Calculated properties

formula  space group  system  method  remark  result
W$_{3}$Ti  #123  -  AM05+SOC  -  density of states within about 0.2 eV of the Fermi level 0.762 states/eV per atom; mean Fermi velocity 5.252 10⁵ m/s
TiSiC$_{2}$  #156  -2% strain applied along the [0001] axis  GGA-PBEsol  -  energy relative to the unstrained cell 1.592 meV/atom; uniaxial stress, positive in tension -1.958 GPa
Ga$_{2}$ZnBaGe  #119  -  r²SCAN  -  resistivity times mean free path, ρλ (along c) 42.35 10⁻¹⁶ Ω m²
Sc$_{2}$Mg$_{2}$N$_{2}$SO  #139  -  r²SCAN+D3(BJ)-ATM  doubtful  static dielectric constant 186.7